With PW91, we obtain for a (100) slab of Au-Cu-Sn compound Au₃CuSn₄ [C2/m, No. 12] (16.5 Å thin film) a surface energy γ of 0.94 J m⁻².
With GGA-PBEsol, we obtain for the (100) surface of NbW2 [Fmmm] (4.8 Å film) an E_vac − E_F of 3.51 eV.
Calculations on the Mg-Ga-Al compound MgGaAl₁₄ [R3̄m, No. 166] with SevenNet-0 (machine-learned potential) (remark: doubtful: it relaxed to a cell whose proportions differ from the given one's by over 8%) yield an elastic modulus C44 of 11.19 GPa, a largest normal-mode wavenumber at the simulation cell's Brillouin-zone center of 245.2 1/cm and an enthalpy of mixing ΔH_mix from the R3̄m end members MgAl₇ and GaAl₇ of 0.304 meV per atom.
Calculations on scandium gold tin germanide (Sc₂Au₂SnGe) [P4̄m2, No. 115] with PET-OMat-S (machine-learned potential) yield a G_H of 37.55 GPa, a Young's modulus (Voigt–Reuss–Hill average) of 98.37 GPa, an enthalpy of mixing ΔH_mix from the F4̄3m end members ScAuSn and ScAuGe of 11.61 meV per atom, a ν_H of 0.310, a polycrystalline longitudinal elastic wave velocity v_l of 3.997 km/s and a S-wave velocity of the polycrystalline material of 2.098 km/s.
Calculations on GaCuSSe(010) [Cc, No. 9] (7.7 Å thin film) with DFT-LDA yield a VBM depth below vacuum of 5.38 eV.
With GGA-PBEsol, we obtain for a (010) slab of cobalt nickel silicide (CoNiSi₂) [Pmn2₁, No. 31] (5.2 Å thin film) a nearest-neighbor distance averaged over all atoms of 2.260 Å, a separation of the film's two opposite outermost atomic planes of 4.316 Å and a shortest interatomic contact of 2.252 Å.
Calculations on Ti₂CN [R3̄m, No. 166] with GGA-PBE yield a mean atomic volume of 9.9 Å^3/atom.
Calculations on the (100) surface of LaCuAl3 [I4mm] (6.5 Å film) with GGA-PBE yield a mean density of states in a window of roughly ±0.2 eV centred on E_F of 0.637 states/eV per atom.